First-principles data

orthorhombic S2SeTeZn4 (#17), 2:2 superlattice by SCAN+rVV10 (remark: doubtful: it includes the strain energy of another functional's geometry) -> enthalpy of formation -0.76 eV atom⁻¹
rhombohedral cadmium titanium carbide CdTi2C (#166) by PET-OMAD-S (machine-learned potential) -> enthalpy of formation -0.62 eV atom⁻¹
V4C2SnGe (P-3m1), 2 + 2 superlattice by PET-MAD-S 1.6 (machine-learned potential) -> enthalpy of formation -0.49 eV atom⁻¹
orthorhombic zirconium nickel germanide ZrNiGe (#62) by r2SCAN+rVV10 -> enthalpy of formation -0.85 eV atom⁻¹
tetragonal neodymium manganese rhenium germanide Nd2MnReGe2 (#115), 1:1 superlattice by PET-OMat-S (machine-learned potential) -> enthalpy of formation -0.42 eV atom⁻¹
monoclinic gold rhodium sulfide AuRhS2 (#13) by PBEsol -> enthalpy of formation -0.38 eV atom⁻¹
orthorhombic Cu2GeSTe2 (#44) by SG4 (remark: doubtful: it includes the strain energy of another functional's geometry) -> enthalpy of formation -0.09 eV atom⁻¹
Ca2PdIrIn (Pmmm), 1 + 1 superlattice by SCAN (remark: doubtful: it includes the strain energy of another functional's geometry) -> enthalpy of formation -0.69 eV atom⁻¹
rhombohedral GeSeSnTe (#160) by revTPSS -> enthalpy of formation -0.29 eV atom⁻¹
tetragonal Ta-Cu-Ga compound Ta4CuGa (#97) by MACE-MPA-0 (machine-learned potential) -> enthalpy of formation -0.10 eV atom⁻¹
Hf3Ti3Te4Se2 (R32), 1 + 1 superlattice by PET-MAD-S 1.6 (machine-learned potential) -> enthalpy of formation -0.88 eV atom⁻¹
monoclinic Ag4GeS2SiTe4 (#8), 1:1 superlattice by MS-B86bl (remark: doubtful: it includes the strain energy of another functional's geometry) -> enthalpy of formation -0.08 eV atom⁻¹
tetragonal yttrium nickel germanide YNi2Ge2 (#129) by LDA (remark: doubtful: it includes the strain energy of another functional's geometry) -> enthalpy of formation -0.70 eV atom⁻¹
φ-AgIn2 (I4/mcm) by SevenNet-0 (machine-learned potential) -> enthalpy of formation -0.05 eV atom⁻¹
tetragonal GeHg2P4Sn (#82) by vdW-DF2 (remark: doubtful: it includes the strain energy of another functional's geometry) -> enthalpy of formation 0.17 eV atom⁻¹
Cu3Au-type Ir3Ti by PBEsol -> enthalpy of formation -0.73 eV atom⁻¹
cubic Nb-Ga-Pt compound Nb6GaPt (#200) by r2SCAN -> enthalpy of formation -0.36 eV atom⁻¹
orthorhombic GePd2SiTi2 (#26), 4:4 superlattice by optB88-vdW (remark: doubtful: it includes the strain energy of another functional's geometry) -> enthalpy of formation -0.69 eV atom⁻¹
monoclinic CuInSSe (#6), 2:2 superlattice by HSE06 -> enthalpy of formation -0.61 eV atom⁻¹
Pd2AgGa (P4/mmm) by SG4 (remark: doubtful: it includes the strain energy of another functional's geometry) -> enthalpy of formation -0.46 eV atom⁻¹
lime (CaO) by MACE-MPA-0+D3(BJ) (machine-learned potential) -> enthalpy of formation -3.25 eV atom⁻¹ [expt.: formation enthalpy = -151.9 kcal/mol (rock-salt, 298 K)]
orthorhombic Ba-Mg-Pt compound BaMg2Pt (#63) by mBEEF (remark: doubtful: it includes the strain energy of another functional's geometry) -> enthalpy of formation -0.63 eV atom⁻¹
Ba2Ca2Mg3Cd (Fmmm), 1 + 1 superlattice by PBEsol -> enthalpy of formation -0.10 eV atom⁻¹
tetragonal Sc-Hf-Tl-In compound Sc4Hf2TlIn (#123), 1:1 superlattice by PET-OMat-S (machine-learned potential) -> enthalpy of formation -0.19 eV atom⁻¹
MgSiSb2 (I-42d) by LDA (remark: doubtful: it includes the strain energy of another functional's geometry) -> enthalpy of formation -0.03 eV atom⁻¹
rhombohedral AgCuGaRuSc4 (#166), 2:2 superlattice by r2SCAN -> enthalpy of formation -0.50 eV atom⁻¹
L21 Fe2SiTi by SCAN (remark: doubtful: it includes the strain energy of another functional's geometry) -> enthalpy of formation -0.62 eV atom⁻¹
orthorhombic Ta-Ir compound TaIr5 (#65) by SevenNet-0 (machine-learned potential) -> enthalpy of formation -0.43 eV atom⁻¹
orthorhombic yttrium sulfide YS2 (#71) by r2SCAN-L (remark: doubtful: it includes the strain energy of another functional's geometry) -> enthalpy of formation -1.94 eV atom⁻¹
YLuAg2Te4 (P-3m1), 1 + 1 superlattice by LDA (remark: doubtful: it includes the strain energy of another functional's geometry) -> enthalpy of formation -0.81 eV atom⁻¹
AlB2-type CaSi2 by RPA@r2SCAN -> enthalpy of formation -0.21 eV atom⁻¹ [expt.: CaSi2 (R-3m): formation enthalpy = -151.04 kJ/mol]
trigonal AsCu3PY (#156), 1:1 superlattice by PET-MAD-S 1.6 (machine-learned potential) -> enthalpy of formation -0.61 eV atom⁻¹